Crystal  Symmetry  Theory  Modulus of elasticity in shear [GPa]  Elastic modulus (E) [GPa]  Poisson coefficient  Crystal density [g/cm3]  Bulk modulus of elasticity [GPa]  Universal elastic anisotropy index
IrRu5Cr2  Amm2  r2SCAN  159  395  0.24  12.3  258  0.06